Computed values

According to r²SCAN, ordered Mg0.8Zn0.2Pd3 (No. 123) has a bare plasma frequency ω_pl of 5.06 eV, an rms band velocity at the Fermi level of 3.96 ×10⁵ m/s, a ρ_0λ product of 9.43 ×10⁻¹⁶ Ω m², a minimum plasma energy ħω_p of 4.76 eV, a largest intraband plasma frequency of 5.21 eV and a ρλ product along the best axis of 9.12 ×10⁻¹⁶ Ω m².
At the r²SCAN level, ScHfSnC (scandium hafnium tin carbide) (No. 164) shows a bare plasma frequency ω_pl of 4.11 eV, an rms band velocity at the Fermi level of 5.23 ×10⁵ m/s, a ρ_0λ product of 18.3 ×10⁻¹⁶ Ω m², a minimum plasma energy ħω_p of 1.80 eV, a largest intraband plasma frequency of 4.87 eV and a ρλ product along the best axis of 13.5 ×10⁻¹⁶ Ω m².